crystal	system	method	remark	result
diffusion of subsurface F toward the Si-terminated CoSi$_{2}$(111) surface	2.0 F nm⁻², initial state: lowest-energy site 2.58–5.16 Å deep, final state: lowest-energy site ≤ 2.58 Å deep	rev-vdW-DF2	not checked against measurements; the thin clean slab is slightly more stable with its upper planes slid	zero-point-exclusive overall barrier height 0.46 eV; zero-point energy (ZPE) contribution to the activation barrier -0.01 eV; attempt frequency at 300 °C 4.6e+12 s⁻¹
structural model 2 of SiO$_{2}$ on (001)-oriented Si	regular Si-Si bond with added Cl (charge +1; 1.5 Å into the Si from the interface; nearest its centre are Si at 0.9 Å, Cl at 2.0 Å and Si at 2.0 Å) in a stack	PBEsol on HSE06 geometries	atoms' shifts narrowly missed their lab check; one small model of the interface; the named bond stays whole, and another breaks	defect-induced initial-state O 1s core-level shift for one atom 3.1 Å from the defect center 0.42 eV; defect-induced initial-state Si 2p core-level shift for one atom 3.2 Å from the defect center 0.44 eV; defect-induced initial-state O 1s core-level shift for one atom 3.2 Å from the defect center 0.38 eV; defect-induced initial-state Si 2p core-level shift for one atom 3.5 Å from the defect center 0.38 eV; defect-induced initial-state Si 2p core-level shift for one atom 3.7 Å from the defect center 0.34 eV; defect-induced initial-state Si 2p core-level shift for one atom 4.0 Å from the defect center 0.40 eV
one Mn atom on a substrate-free 1H-WSe$_{2}$ single layer with an isolated Se vacancy in the upper atomic plane of Se	saddle-point geometry for through-sheet diffusion	r2SCAN+rVV10	-	vertical displacement from the sheet midplane, upward positive -0.28 Å; atoms-in-molecules (AIM) charge on Mn 0.42 e; Hirshfeld magnetic moment of Mn 1.50 μB; total spin magnetic moment 1 μB; nearest-neighbor Mn–W distance 2.30 Å; nearest-neighbor Mn–Se distance 2.38 Å
thermal ALD of Ru on Ru(0001) from RuO4, then N2H4	doses: 10 Pa for 2 s then 100 Pa for 10 s, with 5 s purges	a mean-field microkinetic model on optB88-vdW//rev-vdW-DF2 (worse than guessing on published processes)	this model missed its lab check	lower bound of the atomic layer deposition temperature window, scanned over 50–400 °C 200 °C; T$_{max}$ of the ALD window (temperature scan from 50 to 400 °C) 400 °C
ligand-exchange equilibrium [CrO$_{2}$(O$_{2}$)(H$_{2}$O)] + H$_{2}$O$_{2}$ ⇌ [CrO(O$_{2}$)$_{2}$(H$_{2}$O)] + H$_{2}$O in water	ligand, in any protonation state: peroxide	r2SCAN-D4/SMD//B3LYP-D4 with 12 explicit outer waters	not checked against measurements, and ωB97M-V/SMD's mean absolute error on binding constants is 1.8 log units	log K at 25 °C 3.3
interfacial Cl in the Cu(111)/two-layer graphene coincidence supercell	one solute atom per 0.66 nm², matched at 12:13 surface cells, rotated by 16.1°, graphene strained by -1.5% and -1.5%	r2SCAN+rVV10	not checked against measurements; an idealized interface, with no sites tried inside the graphene	free-surface segregation energy from a substitutional site in bulk Cu (negative if bound) (solute on the graphene fracture surface) -1.09 eV
the reaction TiI4* + SiCl3* → TiI3* + SiCl3I* on Si-terminated C54-TiSi2(111)	-	harmonic transition-state theory on RPBE//rev-vdW-DF2	close to its periodic image, so may depend on the cell's size; only an estimate, as no saddle converged; further bonds break past the saddle	log10 of the forward rate constant in s⁻¹ at 200 °C, per site at unit coverages 0.6; log10 of the forward rate constant in s⁻¹ at 300 °C, per site at unit coverages 2.6; log10 of the forward rate constant in s⁻¹ at 400 °C, per site at unit coverages 4.0; common logarithm of the rate constant of the back reaction in s⁻¹ per site, at 300 °C and unit coverages 2.9
a 2-atom Pt cluster on bare GaN(10-10)	lowest heaped or upright form	r2SCAN+rVV10	-	smallest Pt-Pt separation within the cluster 2.33 Å; shortest distance to a surface N atom 2.04 Å; net Bader charge of the cluster -0.15 e; sum of the Hirshfeld spin moments of the cluster atoms 1.9 μB; cluster–support adhesion energy, E$_{adh}$ (gas-phase cluster fixed in the adsorbed geometry as reference, positive for binding) 3.33 eV